Computed values

When the MnP-type iridium monosilicide(100) surface (thickness t = 5.5 Å) is calculated with DFT (PBEsol), the surface energy per unit area is 2.8 J m⁻².